Simulation summary

Ru(CH2CHCH2)2(cod) adsorbed on Ru(0001) precovered with 1.9 CH2CHCH2 per nm², 1.59 nm² cell, cod: 1,5-cyclooctadiene
functional: RPBE//rev-vdW-DF2
remark: the same calculation in rev-vdW-DF2 missed its lab check on clean surfaces
adsorption energy (negative if bound): 0.72 eV